PBEsol+DMFT gives MnCN2 (P6_3/mmc) (remark: not the ground state) a largest lasting moment of a d shell in the paramagnet of 4.776 μB and a largest instantaneous moment of a d shell of 4.799 μB. PBEsol+DMFT predicts that CoTa8 (I4/mmm) (-2% biaxial strain in the (001) plane) has a largest lasting moment of a d shell in the paramagnet of 0.217 μB, a largest instantaneous moment of a d shell of 1.503 μB and a mass enhancement of the quasiparticles of 1.056. PBEsol+DMFT predicts that Al2Mn3PdZr2 (P3m1) has a largest lasting moment of a d shell in the paramagnet of 2.786 μB and a largest instantaneous moment of a d shell of 3.134 μB. PBEsol+DMFT gives C6H14Cl4CoP2 (P21/c) a largest lasting moment of a d shell in the paramagnet of 2.867 μB and a largest instantaneous moment of a d shell of 2.891 μB. PBEsol+DMFT gives Ca2CrP3 (P-1) a largest lasting moment of a d shell in the paramagnet of 0.489 μB, a largest instantaneous moment of a d shell of 2.018 μB and a mass enhancement of the quasiparticles of 1.362. PBEsol+DMFT gives Ga5CoLa3 (P-62m) a largest lasting moment of a d shell in the paramagnet of 0.218 μB, a largest instantaneous moment of a d shell of 1.477 μB and a mass enhancement of the quasiparticles of 1.135. PBEsol+DMFT predicts that tetragonal MoO2 has a largest lasting moment of a d shell in the paramagnet of 1.625 μB and a largest instantaneous moment of a d shell of 2.121 μB. PBEsol+DMFT predicts that AlPtCo5Nb (Amm2) has a largest lasting moment of a d shell in the paramagnet of 0.409 μB, a largest instantaneous moment of a d shell of 1.727 μB and a mass enhancement of the quasiparticles of 1.627.